We ran r2SCAN with HSE06 band edges on a missing Li atom (V_Li) in LiAlSi2O6 [C2/c] (in the growth regime where the defect forms most readily) (remark: further charges may be stable) and found that its formation energy (charge 0, Fermi level at VBM) is 1.61 eV and its formation energy (charge -1, Fermi level at VBM) is 3.35 eV.